tetragonal Mg-Au-Hg compound MgAu5Hg2 (I4/mmm) by DFT-r2SCAN → electronic DOS in a window of about ±0.2 eV centered on the Fermi energy 0.299 states/eV per atom
Co3Ge2S2 (R-3m), +6.75% shear strain between [0001] and [1-100] by DFT (LDA) → electronic DOS in a window of about ±0.2 eV centered on the Fermi energy 0.632 states/eV per atom, spin polarisation near the Fermi level 11.77 %, maximum atom-resolved spin moment 0.138 Bohr magnetons, E(ε) − E(0) 14.78 meV per atom, τ_shear 5.372 GPa
monoclinic Hg3Zn2CdSe3Te3 (Cm) by PET-MAD-S 1.6 (machine-learned potential) → min. optical phonon freq. at Γ (imag. as negative) 27.85 cm⁻¹
rhombohedral CuGaSi2O6 (R3), (0001) in-plane biaxial strain of +2%, no out-of-plane cell relaxation by rSCAN (remark: doubtful) → hole effective mass (harmonic mean over directions) 4.468 m₀